Compound & Symmetry & Functional & Upshift of the highest-wavenumber Raman line at 1% compressive linear strain [cm^-1] \\
\hline
Ta2Cr4Si5 & Ibam & PBEsol & 24.0 \\
CuAl4BSe8 & F-43m & r2SCAN & 15.3 \\